First-principles data

Formula  Symmetry  System  Theory  Remark  Result
SbGaO2S  P4mm  -  MACE-MPA-0 (machine-learned potential)  without LO-TO splitting  highest phonon wavenumber at q = 0 (without LO–TO splitting) 466 cm-1
ordered Zn0.5Hg0.5O  C2/c  -1.5% biaxial strain parallel to (001)  hybrid DFT (HSE06)  -  computed Eg^dir 2.337 eV
Ga3PSb2  P3m1  -  hybrid DFT (HSE06)  -  average DOS within approximately ±0.2 eV of the Fermi level 0.018 states/eV per atom
L12 Pd3Ti  -  under uniaxial strain of +3% in the [111] direction, other dimensions fixed  LAK  doubtful: the average over energy may be far from the value at the Fermi level itself, and can even change the other way  average DOS within approximately ±0.2 eV of the Fermi level 0.681 states/eV per atom; Fermi velocity averaged over the Fermi surface 1.998 10⁵ m/s
PNO2F6  Cmmm  at 0.5 gigapascals  PBEsol+D3  doubtful: it relaxed to a cell whose proportions differ from the given one's by over 8%  minimum optical phonon frequency ω_min at the Γ point (imaginary modes negative) 28.34 cm-1
As4O5  P21/m  -  HISS+SOC  -  computed Eg^dir 3.515 eV
diiron carbide  I4/mcm  -  SevenNet-l3i5 (machine-learned potential)  -  minimum optical phonon frequency ω_min at the Γ point (imaginary modes negative) 39.41 cm-1
CdHgZnTe3  Imm2  -  DFT (r2SCAN)  -  minimum optical phonon frequency ω_min at the Γ point (imaginary modes negative) 24.09 cm-1; directionally averaged lattice thermal conductivity κL at room temperature 1.476 W/(m·K); average lattice thermal conductivity of the isotopically pure crystal at room temperature 1.489 W/(m·K)
Ta2AlCo5  C222  -  EAM (force field)  -  Hill shear modulus 50.30 GPa; modulus of elasticity (Hill average) 138.6 GPa; highest phonon frequency at q = 0 for the cell used in the calculation 342.1 cm-1; alloy formation enthalpy from the I4/mmm parent compounds TaAl3 and TaCo3 14.87 meV atom⁻¹; Voigt-Reuss-Hill Poisson ratio ν_VRH 0.378; polycrystalline longitudinal elastic wave velocity vl 4.838 km/s
LaYCN2O2  P3m1  at 10 GPa  HISS+SOC  -  computed Eg 5.7 eV
ZnAgSc2  Cmcm  -  PET-OMat-S (machine-learned potential)  -  minimum optical phonon frequency ω_min at the Γ point (imaginary modes negative) 44.76 cm-1
HfSiO4  I41/amd  +3% shear strain between [110] and [001]  AM05  -  computed Eg^dir 5.836 eV
Si3CGe2  I-4m2  -3.6% uniaxial strain along [110]  DFT (r2SCAN)  -  volume 17 Å3/atom
Bi3K3Te2SSe3  Cm  -  PET-MAD-S 1.6 (machine-learned potential)  -  Hill shear modulus 17.28 GPa; modulus of elasticity (Hill average) 43.41 GPa; highest phonon frequency at q = 0 for the cell used in the calculation 189.9 cm-1; alloy formation enthalpy from the R3m parent compounds KBiSSe and KBiTeSe 13.53 meV atom⁻¹; Voigt-Reuss-Hill Poisson ratio ν_VRH 0.256; polycrystalline longitudinal elastic wave velocity vl 3.112 km/s
CoAuLi2O4  Pm  -  DFT (PBEsol)  -  average distance from the Li site to its 6 nearest neighbors 2.257 angstrom
Si5C3  R3m  uniaxial strain ∥ [0001]: -1%  hybrid DFT (HSE06)  -  volume 12 Å3/atom
GaB3N3As  R3m  -  PET-OMAD-S (machine-learned potential)  -  formation enthalpy -0.4 eV per atom
AlHfTi6  P-6m2  -  TPSS  -  volume 17 Å3/atom
Sn5GeSi3C3  Cm  +2% biaxial (010) strain at constant perpendicular cell length  CHGNet 0.3.0 (machine-learned potential)  -  strain energy Es 11.27 meV atom⁻¹; average in-plane stress (tensile positive) 3.799 GPa
BaCdOSe  P63mc  -  rMS-RPBEl  -  hole effective mass mh* harmonically averaged over directions 0.444 m_e
KLiZnS2  I-4m2  -  SOGGA  -  volume 20 Å3/atom
InTlNa2Br4  P2/m  -  HSE06+BSE  -  real part of the complex refractive index at 589 nm with excitonic effects 2.317
ordered Mg0.75Zn0.25O  C2/m  -  HSEsol  -  computed Eg^dir 5.537 eV
LiBSnO4  I-4  -  DFT (PBEsol)  -  minimum optical phonon frequency ω_min at the Γ point (imaginary modes negative) 189.8 cm-1; ⟨ε∞⟩ 3.442; directionally averaged long-wavelength refractive index 1.855; refractive index difference ne − no 0.028